According to r²SCAN, a U$_2$SbN$_2$(101) slab in I4/mmm, #139 (10.9 Å film) has a D(E) averaged from about 0.2 eV below to about 0.2 eV above E$_F$ of 0.506 states/eV per atom, a spin polarization around the Fermi energy of 86.66 % and a largest atomic spin magnetic moment of 1.713 μB.
According to HSE, an intermetallic WIr$_2$Ga(110) slab in P4/mmm, #123 (6.0 Å film) (remark: doubtful: it includes the strain energy of another functional's geometry) has a specific surface energy of 2.90 J/m^2.
According to r²SCAN, a Cd substitutional on Cu in SrLuCuSe$_3$ (strontium lutetium copper selenide) in Cmcm, #63 (1 in 6) has a unit-cell parameter a of 4.064 Å, a unit-cell parameter b of 13.61 Å, a unit cell dimension c of 10.47 Å, a mean distance between the dopant and its 4 nearest neighbours of 2.587 Å and a volume change per atom of 1.523 %.
According to r2SCAN+D3(BJ), a (010) slab of Sr$_2$Zn$_3$O$_5$ (strontium zinc oxide) in Immm, #71 (6.3 Å film) has a VBM depth below vacuum of 4.49 eV.
At the TASK level, a (001) slab of Zr$_5$Te$_4$ (zirconium telluride) in I4/m, #87 (7.6 Å film) shows a work function φ of 3.17 eV.
At the OFR2 level, Pt$_4$Cd$_4$Si$_3$Ge in Pm, #6 (remark: doubtful: it includes the strain energy of another functional's geometry) shows a mixing energy relative to CdPtSi and CdPtGe in the Pnma structure of -0.472 meV atom⁻¹.
According to BEEF-vdW, a Tl substitutional on Al (12-fold site) in intermetallic Fe$_5$Al$_8$ in I-43m, #217 (1 in 16) has a D(E) averaged from about 0.4 eV below to about 0.4 eV above E$_F$ of 0.521 states/eV per atom, a spin polarization around the Fermi energy of -52.43 %, a total spin magnetic moment of the cell of 15.6 μB and a largest atomic spin magnetic moment of 1.907 μB.
At the BLYP level, a (100) slab of Sr$_4$CaS$_5$ (strontium calcium sulfide) in I4/mmm, #139 (8.4 Å film) shows a conduction band minimum below the vacuum level of 1.83 eV.
At the TPSS level, a Sb substitutional on As in MgPt$_5$As (magnesium platinum arsenide) in P4/mmm, #123 (1 in 4) shows a D(E) averaged from about 0.4 eV below to about 0.4 eV above E$_F$ of 0.445 states/eV per atom.
According to r²SCAN, the neutral Ni vacancy (5-fold site) in CaBe2Ge2-type Ni$_2$CeAs$_2$ (30-atom cell, from the pure elements) (remark: doubtful: the cell isn't fully relaxed) has a defect formation enthalpy ΔH$_f$ of 0.25 eV.
According to HSE, the (010) surface of GeSiC in Cm (6.6 Å film) has a D(E) averaged from about 0.2 eV below to about 0.2 eV above E$_F$ of 0.234 states/eV per atom.
According to HSE, a Ti substitutional on Zn in zincblende zinc(II) sulfide in F-43m, #216 (1 in 16) (remark: doubtful: it includes the strain energy of another functional's geometry) has a substitution energy of -0.39 eV.
At the DD-RSH-CAM level, an Ir substitutional on Si in Bi$_2$Si$_3$O$_9$ in P6$_3$/m, #176 (1 in 6) shows a calculated largest E$_g$ near the Fermi energy of 4.536 eV, a calculated gap between the highest occupied and lowest unoccupied levels of 4.536 eV, a total spin magnetic moment of the cell of 1 μB and a largest atomic spin magnetic moment of 0.510 μB.
At the TM level, an intermetallic TaPd$_3$(100) slab in P2$_1$/m, #11 (9.5 Å film) shows a calculated energy band gap of 0.00 eV.
According to PET-OMat-S (machine-learned potential), Ni$_7$Si$_3$ (nickel silicide) in C2/m, #12 has a lowest zone-center optical phonon frequency (negative if imaginary) of 103.5 cm^-1.
According to r²SCAN, an intermetallic PdIn$_2$(100) slab in Fddd, #70 (8.2 Å film) has a work function φ of 4.11 eV.
According to HSE, a Cd substitutional on Mg in intermetallic MgHfIr$_2$ in P4/mmm, #123 (1 in 8) (remark: doubtful: it includes the strain energy of another functional's geometry) has a substitution energy of 1.27 eV.
According to r²SCAN, La$_8$Te$_{11}$S in C2, #5 has a cell volume per atom of 40.9 Å³/atom.
According to SevenNet-l3i5 (machine-learned potential), In$_4$P$_2$AsSb in Amm2, #38 has an isotropic shear modulus μ (Hill approximation) of 23.66 GPa, a Hill Young's modulus E$_H$ of 60.65 GPa, a Poisson's ratio (Hill) of 0.282 and a hardness (Vickers, empirical estimate) of 3.573 GPa.
At the GGA-PBEsol level, intermetallic Pd$_2$NiAu in P4/mmm, #123 shows a unit-cell parameter a of 2.776 Å and a unit cell dimension c of 7.365 Å.
According to LDA, the (11-20) facet of Cs3RbK2Sb2 in P3m1, no. 156 (film thickness 15.4 Å) (remark: doubtful: it includes the strain energy of another functional's geometry) has a specific surface energy of 0.36 J/m^2.
According to r²SCAN, an intermetallic Zr$_4$NiAg(101) slab in P4/mcc, #124 (4.1 Å film) has a nearest-neighbor distance averaged over all atoms of 2.624 Å, a separation of the film's two opposite outermost atomic planes of 2.651 Å and a minimum interatomic distance of 2.429 Å.
At the r2SCAN+D3(BJ) level, the (100) surface of Y2ScIn2 in P4/mbm (3.9 Å film) shows a work function φ of 3.26 eV.
According to PET-OMat-S (machine-learned potential), an Ag substitutional on Pd in intermetallic PdAu$_2$Sn$_3$ in R-3c, #167 (1 in 4) has a substitution energy of 0.88 eV.
At the r2SCAN+D3(BJ) level, a sheet of Bi4Sb2SeTe8 in Cm (2 layers) (remark: doubtful) shows a conduction band minimum below the vacuum level of 4.52 eV.
At the N12 level, neutral antisite Sn on the Hf sublattice in SnHfS$_2$Te$_2$ in P3m1, #156 (24-atom cell, from the pure elements) (remark: doubtful: it includes the strain energy of another functional's geometry) shows a defect formation enthalpy ΔH$_f$ of 2.88 eV.
At the GGA-PBEsol level, the (10-10) surface of Sc3Pd2Zn3 in P-62m (17.9 Å film) shows a D(E) averaged from about 0.2 eV below to about 0.2 eV above E$_F$ of 0.771 states/eV per atom.
According to r2SCAN+rVV10, a Sb substitutional on Te in tin ditelluride (SnTe$_2$) in C2/m, #12 (1 in 16) has a D(E) averaged from about 0.4 eV below to about 0.4 eV above E$_F$ of 0.504 states/eV per atom.
According to MACE-MPA-0 (machine-learned potential), Mg2La3Au3Sn in Amm2 has an E$_{form}$ of -0.75 eV atom⁻¹.
At the r²SCAN level, a neutral Pb vacancy (site 2 of 7) in Pb7S5SeTe in Imm2 (28-atom cell) shows an average outward displacement of the defect's nearest neighbors of 0.112 Å and a maximum change in position of a host atom of 0.520 Å.
According to MACE-MPA-0 (machine-learned potential), FePd3Pt in Cm has an E$_{form}$ of -0.11 eV atom⁻¹.
At the HSE level, the (110) surface of Ta5Mo3 in P4/mmm (11.4 Å film) (remark: doubtful: it includes the strain energy of another functional's geometry) shows a specific surface energy of 2.77 J/m^2.